r2SCAN+rVV10 gives the monoclinic Pt3Si(11-1)/cubic VN(100) interface a work of interfacial separation of 1.94 J m-2, a minimum distance across the interface d_min of 2.08 angstrom and a ΔΦ (Pt3Si relative to VN) of 1.51 eV. r2SCAN+rVV10 gives the orthorhombic NbB(010)/fcc Cu(110) interface, coincidence cell 4 a work of interfacial separation of 3.90 J m-2, a minimum distance across the interface d_min of 2.12 angstrom and a ΔΦ (NbB relative to Cu) of -0.635 eV. r2SCAN+rVV10 predicts that the hexagonal MoP(10-10)/tetragonal Ti5Si4(001) interface has a work of interfacial separation of 3.33 J m-2, a minimum distance across the interface d_min of 2.13 angstrom and a ΔΦ (MoP relative to Ti5Si4) of 1.39 eV. r2SCAN+rVV10 predicts that I-4 Ni3P(110) on R-3m Sb(0001) has a work of interfacial separation of 1.21 J m-2, a minimum distance across the interface d_min of 2.49 angstrom and a ΔΦ (Ni3P relative to Sb) of 0.625 eV.